crystal	space group	system	method	remark	result
Ag2AsPSe4	P1	electrons	HSE06 + spin-orbit coupling	-	maximum power factor per unit relaxation time (PF/τ) for Seebeck magnitudes ≥ 100 μV/K at 300 K 15 ×10¹⁰ W/(m K² s)
SrCa3Si2	Pmc21	electrons	HSE06 + spin-orbit coupling	-	(S²σ/τ)_max at T = 300 K 6.4 ×10¹⁰ W/(m K² s); (S²σ/τ)_max at T = 600 K 22 ×10¹⁰ W/(m K² s); (S²σ/τ)_max at T = 900 K 40 ×10¹⁰ W/(m K² s)
AuP	#74	mobile electrons	r2SCAN + spin-orbit coupling	The undoped crystal's own electrons and holes change the coefficient by 10 μV/K or more up to 10¹⁸ per cm³ at 900 K, and the second set's often at heavier doping and lower temperature too. Those values hang on the gap, and on giving electrons and holes the same relaxation time. r2SCAN usually makes a gap too narrow. HSE06 gives these bands a gap of 1.19 eV	maximum power factor per unit relaxation time (PF/τ) for Seebeck magnitudes ≥ 100 μV/K at 300 K 4.4 ×10¹⁰ W/(m K² s); maximum power factor per unit relaxation time (PF/τ) for Seebeck magnitudes ≥ 100 μV/K at 600 K 15 ×10¹⁰ W/(m K² s); maximum power factor per unit relaxation time (PF/τ) for Seebeck magnitudes ≥ 100 μV/K at 900 K 44 ×10¹⁰ W/(m K² s)
MgIn2SnAs4	I-42m	holes	HSE06 + spin-orbit coupling	-	maximum power factor per unit relaxation time (PF/τ) for Seebeck magnitudes ≥ 100 μV/K at 300 K 6.4 ×10¹⁰ W/(m K² s); maximum power factor per unit relaxation time (PF/τ) for Seebeck magnitudes ≥ 100 μV/K at 600 K 26 ×10¹⁰ W/(m K² s)
B₄Li₂O₇	#110	mobile electrons	HSE06 + spin-orbit coupling	-	(S²σ/τ)_max at T = 300 K 3.5 ×10¹⁰ W/(m K² s); (S²σ/τ)_max at T = 600 K 9.4 ×10¹⁰ W/(m K² s); (S²σ/τ)_max at T = 900 K 17 ×10¹⁰ W/(m K² s)
C₁₂H₆Li₂O₄	#14	mobile electrons	r2SCAN + spin-orbit coupling	-	(S²σ/τ)_max at T = 300 K 12 ×10¹⁰ W/(m K² s); (S²σ/τ)_max at T = 600 K 16 ×10¹⁰ W/(m K² s); (S²σ/τ)_max at T = 900 K 16 ×10¹⁰ W/(m K² s)
RhSnTe	#14	mobile electrons	HSE06 + spin-orbit coupling	-	(S²σ/τ)_max at T = 300 K 21 ×10¹⁰ W/(m K² s); (S²σ/τ)_max at T = 600 K 58 ×10¹⁰ W/(m K² s); (S²σ/τ)_max at T = 900 K 88 ×10¹⁰ W/(m K² s)
Cu₂S₂Se₂SnZn	#42	hole transport	r2SCAN + spin-orbit coupling	The undoped crystal's own electrons and holes change the coefficient by 10 μV/K or more up to 10¹⁸ per cm³ at 300 K, up to 10¹⁹ at 600 K and up to 10²⁰ at 900 K, and the second set's often at heavier doping and lower temperature too. Those values, of which some even have their sign reversed, hang on the gap, and on giving electrons and holes the same relaxation time. r2SCAN usually makes a gap too narrow. HSE06 gives these bands a gap of 0.82 eV	maximum power factor per unit relaxation time (PF/τ) for Seebeck magnitudes ≥ 100 μV/K at 300 K 12 ×10¹⁰ W/(m K² s)
SrYAgTe2S	Cmcm	electrons	HSE06 + spin-orbit coupling	-	(S²σ/τ)_max at T = 300 K 3.3 ×10¹⁰ W/(m K² s); (S²σ/τ)_max at T = 600 K 9.6 ×10¹⁰ W/(m K² s); (S²σ/τ)_max at T = 900 K 19 ×10¹⁰ W/(m K² s)
Sr6N2Te3	I4/mmm	holes	HSE06 + spin-orbit coupling	-	(S²σ/τ)_max at T = 300 K 12 ×10¹⁰ W/(m K² s); (S²σ/τ)_max at T = 600 K 27 ×10¹⁰ W/(m K² s); (S²σ/τ)_max at T = 900 K 41 ×10¹⁰ W/(m K² s)
Ge₂SSe	#11	hole transport	r2SCAN + spin-orbit coupling	The undoped crystal's own electrons and holes change the coefficient by 10 μV/K or more up to 10¹⁸ per cm³ at 900 K, and the second set's often at heavier doping and lower temperature too. Those values hang on the gap, and on giving electrons and holes the same relaxation time. r2SCAN usually makes a gap too narrow. HSE06 gives these bands a gap of 1.52 eV	maximum power factor per unit relaxation time (PF/τ) for Seebeck magnitudes ≥ 100 μV/K at 300 K 12 ×10¹⁰ W/(m K² s)
Sb2S3	P21/c	electrons	HSE06 + spin-orbit coupling	-	maximum power factor per unit relaxation time (PF/τ) for Seebeck magnitudes ≥ 100 μV/K at 600 K 14 ×10¹⁰ W/(m K² s)